First-principles data

Crystal, Case, Theory, Remark, ⁶⁷Zn NQCC (C_Q) [MHz], Quadrupolar asymmetry
amorphous InGaZnO4 of low density (5.53 g/cm³), "Zn atom (bonded to 4 O; 3.51 Å from the defect) at an O vacancy (charge 0; the missing O was bonded to 1 In, 1 Ga and 1 Zn; nearest metals Zn at 1.4 Å, Ga at 1.7 Å, In at 1.9 Å, Zn at 2.8 Å and Zn at 3.4 Å)", r2SCAN, such values missed their lab check; a learned potential made the glass, 33.8, 0.41